PET-OMAD-S (machine-learned potential) gives In4AlSb5 (Cm) (remark: without LO-TO splitting) an ω_max(Γ) of 295 cm^-1. DFT-PBE gives an isolated sheet of Bi3SbTe6 (+2.4% uniaxial strain along a shortest lattice vector) an in-plane transverse strain of -0.616 %. GFN1-xTB (tight binding) predicts that SnGeSi4N8 (Pm) (+3% uniaxial strain along [001]) has a volume per atom of 11.9 A^3/atom. WC gives PbCd2SSe2 (P-3m1) a ΔEf of -0.57 eV atom⁻¹. PBE+D3(BJ) gives SnMgO2 (P2_1/m) (-1.5% biaxial strain in the (001) plane, other dimensions held) an effective mass of electrons of 0.61 m0. EAM (force field) gives Co4Al3Fe (P4/mmm) a compression modulus of 125 GPa. revPBE predicts that MoTiS3Te (P3m1) (remark: doubtful) has a near-EF spin polarization of 35.21 %. DFT-PBE gives MoRu (P-6m2) (-1.2% biaxial strain in the (0001) plane) a volume per atom of 14.5 A^3/atom. SevenNet-0 (machine-learned potential) gives Sc3C2I (P-3m1) a compression modulus of 103 GPa. DFT-PBE gives C (R-3) an energy relative to the diamond cubic phase of 818.7 meV atom⁻¹. DFT (r2SCAN) gives SrMn2Sn2O7 (Cmcm) a net magnetic moment μ of 0.00 μ_B/atom. PET-OMat-S+D3(BJ) (machine-learned potential) gives Sb2S3 (R-3m) a lowest optical-branch frequency at the BZ center (negative for an imaginary mode) of 52.72 cm^-1. DFT-PBEsol predicts that Y3GaO6 (Cmc2_1) has a first-shell Ga bond distance (max.) of 1.878 Å. PET-OMat-S (machine-learned potential) predicts that Fe3GaC (Pm-3m) has a vL (polycrystal) of 6.706 km/s, an isotropic aggregate VS of 3.840 km/s and a Debye temperature derived from elastic moduli of 580.9 K. DFT-PBE gives Fe4Ni2C (Fd-3m) a cell length a of 10.57 Å. DFT (LDA) gives Sc2BiAlO6 (R3) a volume per atom of 11.2 A^3/atom.